Computed values

rhombohedral Zn2GaBiO6 (R3, #146) | DFT-PBEsol | second-order elastic constant C33: 235.8 GPa | second-order elastic constant C44: 58.78 GPa | isotropic Poisson ratio (VRH): 0.328 | aggregate compressional wave velocity VP: 5.864 km s⁻¹ | polycrystalline shear wave velocity: 2.965 km s⁻¹ | Debye temperature ΘD from the average sound velocity: 444.2 K
rhombohedral Mg3Y2O6 (R3m, #160) | DFT-PBEsol | second-order elastic constant C33: 156.1 GPa | second-order elastic constant C44: 51.84 GPa | isotropic Poisson ratio (VRH): 0.314 | aggregate compressional wave velocity VP: 6.857 km s⁻¹ | polycrystalline shear wave velocity: 3.573 km s⁻¹ | Debye temperature ΘD from the average sound velocity: 498.9 K